Computed values

[HISS] La2PtTe (space group R-3m): D(E) averaged from about 0.2 eV below to about 0.2 eV above EF = 0.398 states/eV per atom, average electron speed at the Fermi level = 2.935 10⁵ m/s, Hill-averaged shear modulus GH = 21.42 GPa, polycrystalline Young's modulus (Hill) = 57.66 GPa, elastic stiffness c11 = 91.49 GPa, elastic stiffness c12 = 42.53 GPa
[DFT (PBEsol)] CsCdAs (space group P4/nmm) (remark: without LO-TO splitting): highest-frequency Γ mode without LO–TO splitting = 169 cm-1
[HSE06+BSE] CdGa2O6Si (space group R3, No. 146): refractive index n at 589 nm with electron-hole interaction = 1.990
[DFT (PBEsol)] GePb2Te3 (space group P-3m1, No. 164), at 4 GPa: volume per atom = 29 Å³/atom